With r²SCAN, we obtain for tetragonal BaSr2LaRh [P4/mmm] a hydrostatic bulk modulus of 20.0 GPa.
With r2SCAN with spin–orbit coupling, we obtain for orthorhombic Ca2In2O5 [Ima2] a valence spin splitting of 0.00 meV and a conduction spin splitting of 0.00 meV.
Calculations on triclinic NaSCN·2H2O [P-1] with r2SCAN+rVV10 yield a hole mass (at 2° from [110]) of 2.7 m_e, a hole mass (at 6° from the normal to the ab plane) of 10 m_e and a hole mass (at 6° from [1−10]) of 41 m_e.
Calculations on monoclinic Ag2Mo2O5(SeO3)2 [C2/c] with r²SCAN yield a formation energy of -1.30 eV per atom.